DFT results

| Compound | Symmetry | Functional | Volume [Å³ per atom] |
|---|---|---|---|
| LiMgHBr₂ | P2/m | MACE-MPA-0 (machine-learned potential) | 20.7 |